| compound | case | method | remark | result |
|---|---|---|---|---|
| a-InGaZnO (In:Ga:Zn = 5:1:3) | O atom (bonded to 2 In and 2 Zn; 2.91 Å from the defect) at an O vacancy holding two H (charge +2; as one H on metal and a hydroxyl; the missing O was bonded to 2 In, 1 Ga and 1 Zn; nearest metals In at 2.2 Å, Zn at 2.2 Å, In at 2.3 Å, Ga at 2.3 Å and In at 3.4 Å) | r2SCAN | such values missed their lab check; a learned potential made the glass | oxygen-17 quadrupolar coupling C_Q -2.26 MHz; ηQ 0.52 |
| a-InGaZnO (In:Ga:Zn = 2:3:1) | O atom (bonded to 1 In, 1 Ga and 1 Zn at 1.84 to 2.09 Å), pristine structure from quench run 8 | HSE06 on r2SCAN geometries | such values missed their lab check; a learned potential made the glass | oxygen-17 quadrupolar coupling C_Q 5.03 MHz |